Computed values

At the RPBE//r²SCAN+rVV10 level, the etch step CH3F(g) → CH3 (on 1 O) + F (on 1 Sn) (CH3F breaking its C-F bond) on bare rutile SnO2(110) slab (simulation box with 1.29 nm² in-plane area) (remark: not checked against measurements; sensitive to the slab's thickness) shows an activation barrier (from the adsorbed state) of 1.52 eV, a transition-state energy (relative to the separated reactants) of 1.35 eV and a reverse barrier of 2.63 eV. At the scalar-relativistic r²SCAN level, an isolated pair of neutral V atoms (lowest electronic state found) shows a highest occupied orbital energy (1.1 Å apart) of -2.62 eV, a highest occupied orbital energy (1.2 Å apart) of -2.13 eV, a highest occupied orbital energy (1.3 Å apart) of -3.18 eV, a highest occupied orbital energy (1.4 Å apart) of -3.37 eV, a highest occupied orbital energy (1.5 Å apart) of -3.25 eV and a highest occupied orbital energy (1.6 Å apart) of -3.21 eV. At the a collision-limit estimate on PBE0-D3(BJ) level, the gas-phase reaction GeCl(OiPr)3 → Ge(OiPr)3 + Cl (remark: not checked against measurements) shows a log10 of an upper bound on the high-pressure rate constant in s⁻¹ (200 °C) of -27.1, a log10 of an upper bound on the high-pressure rate constant in s⁻¹ (300 °C) of -19.3 and a log10 of an upper bound on the high-pressure rate constant in s⁻¹ (400 °C) of -13.8. According to RPBE//r²SCAN+rVV10, the reaction SiH3CH3(g) → SiH2CH3* + H* (dissociative adsorption; SiH2CH3 goes to the As atom and H to the Si atom) at the two atoms of one dimer (bare Si and bare As) on clean Si(001)-2×1 (2.36 nm² cell) (remark: r2SCAN+rVV10 missed its lab check on barriers) has an activation barrier (from the adsorbed state) of 0.68 eV, a transition-state energy (relative to the separated reactants) of 0.64 eV and a reverse barrier of 1.35 eV. According to DFT-HSE06, the Va_Si-P_C associate in 4H-silicon carbide (space group P6_3mc) (most favourable atomic arrangement for each defect charge) (remark: not checked against measurements) has a change in formation energy at a hydrostatic volume change of -1.5% (charge -3, Fermi level at the valence band top) of 202 meV, a change in formation energy at a hydrostatic volume change of +1.5% (charge -3, Fermi level at the valence band top) of -217 meV, a change in formation energy at -2% biaxial strain in the (001) plane (charge -3, Fermi level at the valence band top) of 395 meV, a change in formation energy at +2% biaxial strain in the (001) plane (charge -3, Fermi level at the valence band top) of -1085 meV, a change in formation energy at -1% strain under uniaxial stress along [100] (charge -3, Fermi level at the valence band top) of -68 meV and a change in formation energy at +1% strain under uniaxial stress along [100] (charge -3, Fermi level at the valence band top) of -264 meV. According to binary-encounter-Bethe (BEB) theory on Hartree-Fock orbitals with an ωB97M-V threshold, gaseous GeH2Me (name: dihydrido(methyl)germanium) (remark: not checked against measurements) has a total electron-impact ionization cross section at 70 eV of 7.49 Å², a total electron-impact ionization cross section at 100 eV of 6.99 Å², a total electron-impact ionization cross section at 200 eV of 5.22 Å², a total electron-impact ionization cross section at 500 eV of 2.92 Å² and a total electron-impact ionization cross section at 1000 eV of 1.74 Å². At the PBEsol on r²SCAN+rVV10 geometries level, a freestanding (111)-oriented HfO2 thin film 5 cation layers thick, cut from the ferroelectric orthorhombic Pca2_1 phase (c-axis polarization, 1 HCl added to each side of the slab, in-plane cell area 45 Å²) (remark: not checked against measurements; sensitive to the arrangement of H) shows a vacuum level at the polarization's positive face minus that at its negative face of -2.13 eV. According to ωB97X-D3(BJ), gaseous CClBr2⁻ (singlet, anion of: dibromochloromethyl radical) has a harmonic wavenumber (mode 1 of 6 in ascending order) of 149 cm-1, a harmonic wavenumber (mode 2 of 6 in ascending order) of 180 cm-1, a harmonic wavenumber (mode 3 of 6 in ascending order) of 245 cm-1, a harmonic wavenumber (mode 4 of 6 in ascending order) of 495 cm-1, a harmonic wavenumber (mode 5 of 6 in ascending order) of 511 cm-1 and a harmonic wavenumber (mode 6 of 6 in ascending order) of 584 cm-1.